MoOs3 (space group P63/mmc) by DFT (r2SCAN) => rms electron velocity at the Fermi level 5.39 10⁵ m/s, ħω_p,a 5.25 eV, plasma frequency along the b axis 5.25 eV, ωp (E ∥ c) 8.27 eV
Sr2Ir2CuSi3 (space group Amm2) by DFT (r2SCAN) => ρ_calc 7.77 g cm⁻³, energy above the lowest-energy combination of other phases 33 meV atom⁻¹, E_coh per atom 5.18 eV per atom, total DOS at the Fermi energy 0.42 per eV per atom
Fe3NiN (space group Pm-3m) by DFT (r2SCAN) => maximum local magnetic moment 2.57 Bohr magnetons, saturation magnetisation μ_0M_s 1.94 T, absolute value of the spin polarization at EF 72 %, FM stabilisation energy against the most favourable competing order 102 meV per magnetic atom; vs expt.: saturation moment per atom 1.44 μB
Sn3WO6 (space group R3) by DFT (r2SCAN) => mean atomic volume 16 Å³ per atom
Y2Co2In (space group Cmmm) by DFT (r2SCAN) => avg. imaginary dielectric constant from band-to-band transitions (800–2500 nm) 38.0, volume-normalized absorption cross-section of a small spherical particle in water, averaged over λ = 700–1350 nm 5.4 μm² per μm³, volume-normalized absorption cross-section of a small spherical particle in water, averaged over λ = 400–700 nm 17.0 μm² per μm³
CsMgPdF5 (space group Imma) by PBE0 => net magnetic moment μ 0.0 Bohr magnetons per atom
CaMgNi4 (space group F-43m) by DFT (r2SCAN) => formation energy per atom -0.1 eV per atom
defect chalcopyrite HgIn2Te4 by DD-r²SCANH with spin-orbit coupling => DD-r²SCANH direct–fundamental gap difference Eg,dir − Eg 0.00 eV
La3CoZn (space group C2/m) by r²SCAN+rVV10 => G 15 GPa, Young modulus 41 GPa
Y2ZnO2 (space group I4/mmm) by linear response in r²SCAN => electron-phonon coupling constant λ 0.31
LaCoSi3 (space group I4mm) by linear response in r²SCAN => EPC constant λ calculated with r2SCAN 0.39
InSbS3 (space group P21/m) by hybrid DFT (HSE06) => computed band gap 1.4 eV